Simulation summary

Task: estimate the r²SCAN+rVV10 result for a surface Ge atom (bonded to 3 Ge, and to Hf of the adsorbate; 0.2 Å above the adsorbate-free surface's top heavy atom) beside the adsorbed product of the step Ge-H* + Hf(NEtMe)4 → Ge-Hf(NEtMe)3* + HNEtMe on (2×1)-reconstructed Ge(100) surface with each dimer atom capped by one H (surface concentration Γ = 0.78 nm⁻²) (remark: the product may have lower forms).
Answer: shortest bond length Ge-Ge 2.47 Å, longest bond length Ge-Ge 2.52 Å and bond length Ge-Hf (to the adsorbate) 2.79 Å